Formula & Symmetry & System & Functional & Remark & Result \\
\hline
monoclinic SnHf3O8 & P2, #3 & carriers: holes & DFT-HSE06 & - & smallest eigenvalue of the HSE06 hole effective mass tensor 2.20 m_e; m_h* in the heaviest direction (HSE06) 5.69 m_e; assured HSE06 hole DOS effective mass 3.55 m_e; N_v*K* for holes (HSE06) 2.1; assured HSE06 complexity factor for holes 1.3; min[E_VB1(k) − E_VB2(k)] for the top two valence bands near the VBM (HSE06) 0.02 eV \\
chalcopyrite BeGeP2 & - & carriers: holes & DFT-HSE06 & - & smallest eigenvalue of the HSE06 hole effective mass tensor 0.43 m_e; m_h* in the heaviest direction (HSE06) 0.47 m_e; assured HSE06 hole DOS effective mass 0.63 m_e; N_v*K* for holes (HSE06) 1.7; assured HSE06 complexity factor for holes 1.7; min[E_VB1(k) − E_VB2(k)] for the top two valence bands near the VBM (HSE06) 0.02 eV \\
orthorhombic Ga5P3Se3 & Pmm2, #25 & carriers: holes & DFT-HSE06 & - & smallest eigenvalue of the HSE06 hole effective mass tensor 0.28 m_e; assured HSE06 hole DOS effective mass 1.53 m_e; N_v*K* for holes (HSE06) 3.3; assured HSE06 complexity factor for holes 3.3; min[E_VB1(k) − E_VB2(k)] for the top two valence bands near the VBM (HSE06) 0.74 eV \\
orthorhombic SnIn2Se4 & Pnma, #62 & carriers: holes & DFT-HSE06 & - & smallest eigenvalue of the HSE06 hole effective mass tensor 1.17 m_e; m_h* in the heaviest direction (HSE06) 2.06 m_e; assured HSE06 hole DOS effective mass 2.10 m_e; N_v*K* for holes (HSE06) 2.0; assured HSE06 complexity factor for holes 1.7; min[E_VB1(k) − E_VB2(k)] for the top two valence bands near the VBM (HSE06) 0.00 eV \\
triclinic Ti8O13 & P-1, #2 & carriers: holes & DFT-HSE06 & without spin-orbit coupling & smallest eigenvalue of the HSE06 hole effective mass tensor 1.80 m_e; m_h* in the heaviest direction (HSE06) 10.58 m_e; assured HSE06 hole DOS effective mass 2.64 m_e; N_v*K* for holes (HSE06) 1.0; assured HSE06 complexity factor for holes 0.9; min[E_VB1(k) − E_VB2(k)] for the top two valence bands near the VBM (HSE06) 0.33 eV \\
2H-WTe2 & - & carriers: holes & DFT-HSE06 & - & smallest eigenvalue of the HSE06 hole effective mass tensor 0.32 m_e; m_h* in the heaviest direction (HSE06) 3.05 m_e; assured HSE06 hole DOS effective mass 0.87 m_e; N_v*K* for holes (HSE06) 2.6; assured HSE06 complexity factor for holes 2.6; min[E_VB1(k) − E_VB2(k)] for the top two valence bands near the VBM (HSE06) 0.61 eV \\
monoclinic CdSiAsP & Cc, #9 & carriers: holes & DFT-HSE06 & - & smallest eigenvalue of the HSE06 hole effective mass tensor 0.17 m_e; m_h* in the heaviest direction (HSE06) 0.71 m_e; assured HSE06 hole DOS effective mass 0.36 m_e; N_v*K* for holes (HSE06) 1.2; assured HSE06 complexity factor for holes 1.2; min[E_VB1(k) − E_VB2(k)] for the top two valence bands near the VBM (HSE06) 0.22 eV \\
tetragonal Sn2BaP2 & P42mc, #105 & carriers: holes & DFT-HSE06 & - & smallest eigenvalue of the HSE06 hole effective mass tensor 0.46 m_e; m_h* in the heaviest direction (HSE06) 2.06 m_e; hole density-of-states effective mass (HSE06) 1.20 m_e; assured HSE06 hole DOS effective mass 1.19 m_e; N_v*K* for holes (HSE06) 2.7; assured HSE06 complexity factor for holes 2.7 \\
tetragonal SnLi2SiS4 & I-42m, #121 & carriers: holes & DFT-HSE06 & - & smallest eigenvalue of the HSE06 hole effective mass tensor 0.59 m_e; m_h* in the heaviest direction (HSE06) 0.71 m_e; assured HSE06 hole DOS effective mass 1.80 m_e; N_v*K* for holes (HSE06) 4.9; assured HSE06 complexity factor for holes 4.9; min[E_VB1(k) − E_VB2(k)] for the top two valence bands near the VBM (HSE06) 0.41 eV \\
rhombohedral Ga4CdAs4S & R3m, #160 & carriers: holes & DFT-HSE06 & - & smallest eigenvalue of the HSE06 hole effective mass tensor 0.22 m_e; m_h* in the heaviest direction (HSE06) 10.77 m_e; assured HSE06 hole DOS effective mass 0.43 m_e; N_v*K* for holes (HSE06) 1.5; assured HSE06 complexity factor for holes 1.5; min[E_VB1(k) − E_VB2(k)] for the top two valence bands near the VBM (HSE06) 0.16 eV \\
monoclinic SnHgAg2Se2S2 & C2, #5 & carriers: holes & DFT-HSE06 & - & smallest eigenvalue of the HSE06 hole effective mass tensor 0.75 m_e; m_h* in the heaviest direction (HSE06) 1.04 m_e; assured HSE06 hole DOS effective mass 0.80 m_e; N_v*K* for holes (HSE06) 0.9; assured HSE06 complexity factor for holes 0.9; min[E_VB1(k) − E_VB2(k)] for the top two valence bands near the VBM (HSE06) 0.07 eV \\